{"formula": "NiSrSi2O6", "sg": "C2/c", "xc": "rigid-ion Morse (force field)", "bulk modulus B [GPa]": 112}
{"formula": "NbHf2TiO8", "sg": "Cmm2", "xc": "PET-OMat-S (machine-learned potential)", "bulk modulus B [GPa]": 209}
{"formula": "Ca10As5ClBr4", "sg": "R-3m", "xc": "PET-OMat-S (machine-learned potential)", "bulk modulus B [GPa]": 30}
{"formula": "L10 FeNi", "xc": "PET-OMat-S (machine-learned potential)", "bulk modulus B [GPa]": 172}
{"formula": "Zn4MgO5", "sg": "R-3m", "xc": "PBE", "bulk modulus B [GPa]": 163}
{"formula": "Sn2Pb2S3Se", "sg": "Cm", "xc": "SevenNet-l3i5 (machine-learned potential)", "bulk modulus B [GPa]": 36}
{"formula": "BAlN2", "sg": "P-4m2", "xc": "LDA", "bulk modulus B [GPa]": 280}
{"formula": "Zn3Mg4O7", "sg": "R-3m", "xc": "SevenNet-l3i5 (machine-learned potential)", "bulk modulus B [GPa]": 155}
{"formula": "CdPd", "sg": "P-6m2", "case": "cell parameters taken from AgCd", "xc": "r2SCAN", "bulk modulus B [GPa]": 68}
{"formula": "Al3As2P", "sg": "P3m1", "xc": "r2SCAN", "bulk modulus B [GPa]": 81}
{"formula": "Fe3Co2Ni", "sg": "Cmmm", "xc": "EAM (force field)", "remark": "doubtful: it relaxed to a cell whose proportions differ from the given one's by over 8%", "bulk modulus B [GPa]": 167}
{"formula": "TaNbP2", "sg": "Imm2", "xc": "rev-vdW-DF2", "bulk modulus B [GPa]": 199}
{"formula": "VNbC", "sg": "P4/nmm", "xc": "MACE-MPA-0 (machine-learned potential)", "bulk modulus B [GPa]": 276}
{"formula": "GaAlSc2P4", "sg": "P3m1", "xc": "MACE-MPA-0 (machine-learned potential)", "bulk modulus B [GPa]": 67}
{"formula": "2H-SnS2", "experimental value": "bulk modulus 29 GPa (berndtite, single crystal, linear P-V fit to 5 GPa, static compression)", "xc": "optB88-vdW", "bulk modulus B [GPa]": 38}
{"formula": "L12 Au3Li", "xc": "PBEsol", "bulk modulus B [GPa]": 130}
{"formula": "NiCoTi2Si2", "sg": "P21/m", "xc": "PBE", "bulk modulus B [GPa]": 178}
{"formula": "Ru3NbTi2", "sg": "P4/mmm", "xc": "MACE-MPA-0 (machine-learned potential)", "bulk modulus B [GPa]": 218}
{"formula": "MoWGe2Si2", "sg": "P4/mmm", "xc": "PBEsol", "bulk modulus B [GPa]": 206}
{"formula": "CuCaSe2", "sg": "P4/mmm", "xc": "SevenNet-0 (machine-learned potential)", "bulk modulus B [GPa]": 49}
{"formula": "ZnBe3O3S", "sg": "Pm", "xc": "SevenNet-0 (machine-learned potential)", "bulk modulus B [GPa]": 104}
{"formula": "Mn2CdO4", "sg": "I41/a", "xc": "SevenNet-0 (machine-learned potential)", "remark": "not the ground state", "bulk modulus B [GPa]": 132}
{"formula": "Co2Cu3", "sg": "R-3m", "xc": "EAM (force field)", "bulk modulus B [GPa]": 135}
{"formula": "VGeSi", "sg": "I4mm", "xc": "PET-OMat-S (machine-learned potential)", "bulk modulus B [GPa]": 150}